Calculated properties

compound  symmetry  method  remark  result
SnSi4C5  R3m, No. 160  WC  doubtful: the gap is so narrow that the bands may be inverted  electron band mass 0.30 m₀
Ga2AlPAs2  I-4m2, No. 119  HSE06@PBE  -  calculated direct gap Eg,dir 1.840 eV